DFT results

vdW-DF-cx gives the point defect Zn_In (10-fold site) in hexagonal In₉Ir₂Ba (No. 191) (on 1 of 18 sublattice sites) a density of states within about 0.4 eV of the Fermi level of 0.247 states/eV per atom. HISS predicts that tetragonal NiIr₃ (No. 123) has a density of states within about 0.2 eV of the Fermi level of 0.640 states/eV per atom and a mean Fermi velocity of 6.345 10⁵ m/s. HSE predicts that a neutral Pd vacancy in ScPtPd2 (P4/mmm) (32-atom cell) has a density of states within about 0.4 eV of the Fermi level of 0.432 states/eV per atom. BEEF-vdW gives a 2D form of monoclinic Mo₂WTa₂S₁₀ (No. 8) (2 layers thick) a density of states within about 0.2 eV of the Fermi level of 0.357 states/eV per atom. GGA-PBEsol predicts that the point defect Va_Ge⁰ (site 3 of 3) in rhombohedral SnGe₃SeTe₃ (No. 160) (vs. pure elements, 32 atoms/cell) has a defect formation energy of 0.38 eV. HSE predicts that a neutral In vacancy (4-fold site) in SnGeIn4Se8 (R3m) (28-atom cell, from the pure elements) (remark: doubtful: it includes the strain energy of another functional's geometry) has a defect formation energy of 0.19 eV. r²SCAN gives the point defect Brᵢ⁰ in tetragonal NbCs₂Br₂I₄ (No. 139) (vs. pure elements, 36 atoms/cell) a defect formation energy of -0.02 eV. HSE predicts that the point defect Zr_V in paramontroseite vanadium(IV) oxide (No. 62) (on 1 of 8 sublattice sites) (remark: doubtful: the cells may differ in a second way, such as a distortion that only some of them made, so their differences needn't come from the stated change) has a largest spin moment on one atom of 1.188 μB.